Calculated properties

formula & space group & functional & computed E$_{g}$ (direct) [eV] \\
\hline
tetragonal lithium aluminate & P4$_{1}$2$_{1}$2 & LDA & 4.645 \\